First-principles data

| Crystal | Symmetry | Method | Mean Bader basin volume (Y) [Å³] | Mean Bader basin volume (Mg) [Å³] | Mean Bader basin volume (Pt) [Å³] | Mean Bader basin volume (In) [Å³] |
|---|---|---|---|---|---|---|
| orthorhombic InMg$_{2}$Pt$_{3}$Y$_{3}$ | #38 | DFT (r2SCAN) | 16.0 | 6.9 | 36.0 | 22.9 |